Calculated properties

CH4 adsorbed on the CH3-precovered Si-terminated NiSi2(111) surface (5.2 CH3/nm²), slab area 1.15 × 10⁻¹⁴ cm² per cell by rev-vdW-DF2 => d_C–H of the adsorbed species 1.10 angstrom